DFT results

CuMoO4-III, Se_Cu defect, 1/4 substitution by HISS (remark: not the ground state; doubtful) -> calculated largest energy gap near the Fermi level 1.339 eV